Simulation summary

r2SCAN predicts that Cl in the Cu matrix (T = 800 K) has a grain-boundary segregation free energy ΔG_seg of -1.05 eV, a grain boundary segregation energy for the lowest-energy site of -1.34 eV and a volume change per solute atom of 8.57 Å^3.
r2SCAN predicts that Mg in the Cu matrix (T = 550 K) has a grain-boundary segregation free energy ΔG_seg of -0.465 eV, a grain boundary segregation energy for the lowest-energy site of -0.618 eV and a volume change per solute atom of 5.38 Å^3.
r2SCAN predicts that Sc in the Cu matrix (T = 600 K) has a grain-boundary segregation free energy ΔG_seg of -0.830 eV, a grain boundary segregation energy for the lowest-energy site of -0.983 eV and a volume change per solute atom of 9.34 Å^3.
r2SCAN gives Ba in Al at 900 K a grain-boundary segregation free energy ΔG_seg of -2.14 eV, a grain boundary segregation energy for the lowest-energy site of -3.55 eV and a volume change per solute atom of 32.8 Å^3.
r2SCAN gives Ir in the Cu matrix (T = 600 K) a grain-boundary segregation free energy ΔG_seg of -0.123 eV, a grain boundary segregation energy for the lowest-energy site of -0.261 eV and a volume change per solute atom of 3.79 Å^3.
r2SCAN predicts that I in the Ag matrix (T = 500 K) has a grain-boundary segregation free energy ΔG_seg of -0.677 eV, a grain boundary segregation energy for the lowest-energy site of -0.850 eV and a volume change per solute atom of 17.1 Å^3.
r2SCAN gives Si in the Cu matrix (T = 550 K) a grain-boundary segregation free energy ΔG_seg of -0.419 eV, a grain boundary segregation energy for the lowest-energy site of -0.515 eV and a volume change per solute atom of 0.768 Å^3.
r2SCAN gives S in Cu at 550 K a grain-boundary segregation free energy ΔG_seg of -0.974 eV, a grain boundary segregation energy for the lowest-energy site of -1.27 eV and a volume change per solute atom of 3.91 Å^3.
r2SCAN predicts that N in the Cu matrix (T = 550 K) has a grain-boundary segregation free energy ΔG_seg of -0.611 eV, a grain boundary segregation energy for the lowest-energy site of -0.872 eV and a volume change per solute atom of 9.88 Å^3.
r2SCAN predicts that Ca in the Cu matrix (T = 600 K) has a grain-boundary segregation free energy ΔG_seg of -1.34 eV, a grain boundary segregation energy for the lowest-energy site of -1.51 eV and a volume change per solute atom of 14.2 Å^3.
r2SCAN predicts that Bi in the Cu matrix (T = 800 K) has a grain-boundary segregation free energy ΔG_seg of -1.02 eV, a grain boundary segregation energy for the lowest-energy site of -1.52 eV and a volume change per solute atom of 16.3 Å^3.
r2SCAN gives O in the Ag matrix (T = 750 K) a grain-boundary segregation free energy ΔG_seg of -0.321 eV, a grain boundary segregation energy for the lowest-energy site of -0.703 eV and a volume change per solute atom of 13.2 Å^3.
r2SCAN gives I in the Cu matrix (T = 900 K) a grain-boundary segregation free energy ΔG_seg of -1.21 eV, a grain boundary segregation energy for the lowest-energy site of -1.49 eV and a volume change per solute atom of 16.4 Å^3.
r2SCAN gives Hg in Cu at 550 K a grain-boundary segregation free energy ΔG_seg of -0.535 eV, a grain boundary segregation energy for the lowest-energy site of -0.887 eV and a volume change per solute atom of 9.76 Å^3.
r2SCAN predicts that K in the Cu matrix (T = 900 K) has a grain-boundary segregation free energy ΔG_seg of -1.79 eV, a grain boundary segregation energy for the lowest-energy site of -1.99 eV and a volume change per solute atom of 16.7 Å^3.
r2SCAN predicts that W in the Ni matrix (T = 600 K) has a grain-boundary segregation free energy ΔG_seg of -0.230 eV, a grain boundary segregation energy for the lowest-energy site of -0.294 eV and a volume change per solute atom of 5.21 Å^3.
r2SCAN predicts that Te in the Cu matrix (T = 550 K) has a grain-boundary segregation free energy ΔG_seg of -0.985 eV, a grain boundary segregation energy for the lowest-energy site of -1.24 eV and a volume change per solute atom of 13.4 Å^3.
r2SCAN predicts that F in the Cu matrix (T = 550 K) has a grain-boundary segregation free energy ΔG_seg of -0.953 eV, a grain boundary segregation energy for the lowest-energy site of -1.23 eV and a volume change per solute atom of 0.606 Å^3.
r2SCAN gives Sr in the Cu matrix (T = 650 K) a grain-boundary segregation free energy ΔG_seg of -1.95 eV, a grain boundary segregation energy for the lowest-energy site of -2.33 eV and a volume change per solute atom of 20.6 Å^3.